Computed values

- GaInKNaF6 [F-43m]: r2SCAN meta-GGA (remark: doubtful: the cell and its end members may not have kept one structure) formation energy referenced to the Fm-3m phases of NaIn2GaF6 and NaK2GaF6 0.936 meV per atom